Simulation summary

At the DFT (r2SCAN) level, an O atom (bonded to 1 In and 3 Zn; 3.11 Å from the defect) at an O vacancy holding one H (charge -1; as H on metal; the missing O was bonded to 2 In and 2 Zn; nearest metals Zn at 2.1 Å, In at 2.2 Å, In at 2.3 Å, Zn at 2.3 Å and Ga at 3.4 Å) in amorphous InGaZnO4 of low density (5.24 g/cm³) (remark: such values missed their lab check; a learned potential made the glass; it may ionize in a larger cell; metals trap two of the electrons, and in HSE06 such forms are almost never as stable as charge +1) shows a ¹⁷O quadrupolar coupling constant C_Q of 2.18 MHz and a η_Q of 0.79.